Task: estimate the r2SCAN+D3(BJ)-ATM result for SnCaN2 in I-42d.
Answer: ΔH_f -0.61 eV per atom

Q: What does PBEsol give for V3CN2 in Ima2?
A: The ΔH_f is -0.82 eV per atom.

Task: estimate the MACE-MPA-0 (machine-learned potential) result for ScIn2AlN4 in P2/m.
Answer: ΔH_f -0.57 eV per atom

Q: What does r2SCAN+SOC give for TiZrHfSe6 in P312 (remark: doubtful: it includes the strain energy of another functional's geometry)?
A: The ΔH_f is -1.46 eV per atom.

Task: estimate the r2SCAN+D3(BJ)-ATM+SOC result for MgScCu2Ag2 in Imm2.
Answer: ΔH_f -0.13 eV per atom

Task: estimate the PBEsol result for Al5GaP5As in Cm.
Answer: ΔH_f -0.52 eV per atom

Task: estimate the PBEsol result for Au2InSb in R-3m.
Answer: ΔH_f -0.08 eV per atom

Q: What does LDA give for Zn2CaPI3 in Pm?
A: The ΔH_f is -0.99 eV per atom.

Task: estimate the MACE-MPA-0 (machine-learned potential) result for Cs6B2SO5 in Pm.
Answer: ΔH_f -1.84 eV per atom

Q: What does revTPSS give for Sn2ZrHfSe8 in P-1 (remark: doubtful: it includes the strain energy of another functional's geometry)?
A: The ΔH_f is -0.86 eV per atom.

Q: What does r2SCAN give for NaBa2TaO5 in Immm?
A: The ΔH_f is -2.82 eV per atom.

Q: What does optPBE-vdW give for Rb3CsBr8 in Cm?
A: The ΔH_f is -1.51 eV per atom.

Q: What does r2SCAN+rVV10 give for Cd2MnI6 in P-31m?
A: The ΔH_f is -1.02 eV per atom.

Q: What does LDA give for Ta2Ti2SeS in Imma (remark: doubtful: it includes the strain energy of another functional's geometry)?
A: The ΔH_f is -0.90 eV per atom.

Q: What does LDA give for PtAu2Zn3 in P4/mmm (remark: doubtful: it includes the strain energy of another functional's geometry)?
A: The ΔH_f is -0.32 eV per atom.

Q: What does HSE06 give for LaO in I-43m (remark: doubtful: it includes the strain energy of another functional's geometry)?
A: The ΔH_f is -2.88 eV per atom.

Q: What does PET-MAD-S 1.6 (machine-learned potential) give for Be2HgSSe2 in P3m1?
A: The ΔH_f is -0.65 eV per atom.

Task: estimate the HSE06 result for PtNb4 in Fmmm.
Answer: ΔH_f -0.27 eV per atom

Q: What does r2SCAN give for AgNi2Pt3 in P4/mmm (remark: doubtful)?
A: The ΔH_f is -0.09 eV per atom.

Q: What does optB88-vdW give for Ge3PbC4 in Pm?
A: The ΔH_f is 0.89 eV per atom.

Q: What does SevenNet-l3i5 (machine-learned potential) give for Mo2GeSi3 in Amm2?
A: The ΔH_f is -0.40 eV per atom.

Q: What does PBEsol give for SrAlSnH in P3m1?
A: The ΔH_f is -0.50 eV per atom.

Task: estimate the r2SCAN-L result for Zr2TaN3 in Immm.
Answer: ΔH_f -1.57 eV per atom

Q: What does PBEsol give for TiNb5W2Al4 in I4mm?
A: The ΔH_f is -0.15 eV per atom.

Task: estimate the HSE06 result for Zn2SnMg2O5 in R3m.
Answer: ΔH_f -1.78 eV per atom

Task: estimate the r2SCAN+rVV10 result for TiMn2Si in Fm-3m (remark: doubtful: it includes the strain energy of another functional's geometry).
Answer: ΔH_f -0.45 eV per atom

Q: What does r2SCAN+D3(BJ) give for HfSc2BaO6 in R3?
A: The ΔH_f is -3.68 eV per atom.

Task: estimate the SevenNet-0+D3(BJ) (machine-learned potential) result for AgCuS2C2O6F6 in R3.
Answer: ΔH_f -1.22 eV per atom

Task: estimate the MS1 result for Hf2TiSb in P4/mmm.
Answer: ΔH_f -0.37 eV per atom

Q: What does HSE06 give for Hg4SnSe4Te in R3m (remark: doubtful: it includes the strain energy of another functional's geometry)?
A: The ΔH_f is -0.17 eV per atom.

Q: What does HSE06 give for Zn2TiSi in P4/mmm?
A: The ΔH_f is -0.32 eV per atom.

Task: estimate the r2SCAN result for InRbS2 in I-4m2.
Answer: ΔH_f -1.14 eV per atom